DFT results

r2SCANh predicts that BiIn26N27 (bismuth indium nitride) in F-43m, cubic has a net magnetic moment of 0.00 μB per atom. r²SCAN predicts that SnSi23 in Pm-3n has a shear modulus of 49 GPa and a Young's modulus of 124 GPa. r²SCAN gives Zn35FeO36 (zinc iron oxide) in P3m1, trigonal a largest atomic moment of 3.52 μB, a magnetisation of 0.06 T, a size of the spin polarisation at Fermi level of 82 % and a lead of parallel spins over the best other order of 6 meV per magnetic atom. r2SCAN+rVV10 predicts that As2SeS2 in P21/c has a bulk modulus of 21 GPa. HSE gives Gd15YCu16O48 (gadolinium yttrium copper oxide) in R3, rhombohedral (remark: the magnetic order is undecided) a largest atomic moment of 6.87 μB and a magnetisation of 0.09 T. HSE predicts that Zr24W7MoN48 (zirconium tungsten molybdenum nitride) in Cm, monoclinic has a computed band gap with spin-orbit coupling of 2.57 eV. the study of a defect (r2SCAN, against HSE06's band edges) predicts that interstitial Na in CuZn2AlSe4 in I-42m has a defect's formation energy in mid-gap, under the growth that favours it of 2.03 eV and an interstitial's formation energy in mid-gap, from its element of 0.14 eV. r²SCAN predicts that intermetallic PdPt2Bi2 in R-3m, rhombohedral has a mean energy of a set of vacancies of 1.12 eV. r²SCAN gives a (11-20) slab of CaCu5-type YFe5 a surface energy of 2.01 J/m². r²SCAN gives Gd2VO4(AsO4) in I-4m2, tetragonal a formation energy of -2.91 eV per atom. r²SCAN predicts that intermetallic CrNiRh2 in P4/mmm, tetragonal has a bulk modulus of 203 GPa. a hydrogen-like model (on r2SCAN's band mass) predicts that an antimony atom occupying a titanium lattice site in n = 3 Ruddlesden–Popper Sr4Ti3O10 (remark: a hydrogen-like estimate) has a defect's donor level, below the conduction-band bottom of 0.00 eV and a defect's deepest level, from the nearer band edge of 0.00 eV.